Calculated properties

At the DFT (PBE) level, MnP-type NiSi (Pnma) shows an E$_{form}$ of -0.50 eV atom⁻¹. Experimentally, it has a formation enthalpy of -20.6 kcal/mol, or -0.447 eV/atom (298 K).

According to DFT (PBEsol), orthorhombic CsRbSr$_{2}$Cl$_{6}$ (Amm2) (remark: doubtful: it includes the strain energy of another functional's geometry) has an E$_{form}$ of -2.32 eV atom⁻¹.

According to SevenNet-0 (machine-learned potential), cubic Hf$_{4}$Ni$_{4}$Pb$_{3}$Si (P-43m) has an E$_{form}$ of -0.39 eV atom⁻¹.

According to DFT (PBE), ZrSn2GeO8 (I-4) has an E$_{form}$ of -1.96 eV atom⁻¹.

At the PBE+D3(BJ) level, orthorhombic TaNbW$_{2}$S$_{8}$ (Pmm2) shows an E$_{form}$ of -1.06 eV atom⁻¹.

According to DFT (PBE), monoclinic Pt$_{4}$Ni$_{4}$Ge$_{3}$Si$_{5}$ (Pm) (remark: doubtful: it includes the strain energy of another functional's geometry) has an E$_{form}$ of -0.45 eV atom⁻¹.

At the DFT (PBE) level, MnP-type PdGe (Pnma) shows an E$_{form}$ of -0.46 eV atom⁻¹.

According to DFT (PBE), orthorhombic TaGeSi (Fdd2) (remark: doubtful: it includes the strain energy of another functional's geometry) has an E$_{form}$ of -0.24 eV atom⁻¹.